1. VN (vanadium mononitride) (P-6m2, no. 187), cobalt-for-nitrogen substitution: RPBE on r2SCAN geometries (remark: not checked against measurements) dissolution energy of Co with bulk Co and N2 as reference states 6.66 eV
2. CoAl (cobalt aluminide) (Pm-3m, no. 221), fluorine trapped by the aluminum vacancy, F coordinated by 4 Al and 1 Co, one Co displaced from its site onto the Al sublattice, vacancy formation energy included, F from HF with H2 as by-product, removed Al referenced to elemental Al: r2SCAN meta-GGA (remark: not checked against measurements; run without spin, though r2SCAN would give the crystal moments; run without spin, though it lies lower with spin) solution energy E_sol excluding zero-point energy 4.93 eV, ZPE-corrected solution energy 4.85 eV
3. glassy GeS2, one He atom, lowest-energy interstitial site of one cell, centre 3.11 Å from the nearest pristine host atom, shortest contact with the host He···S 3.15 Å: PBE0-D3(BJ) on r2SCAN+rVV10 geometries (remark: not checked against measurements; a learned potential made the glass) E(host + dissolved gas) − E(host) − E(free gas) -0.02 eV
4. an extra Fe atom in amorphous SiO2, charge +3, Fermi level at mid-gap, mean over cells' lowest sites: PBEsol on r2SCAN geometries (remark: not checked against measurements; a learned potential made the glass) E_sol vs. bulk Fe 8.03 eV, solution energy with a gas-phase Fe atom as reference 2.37 eV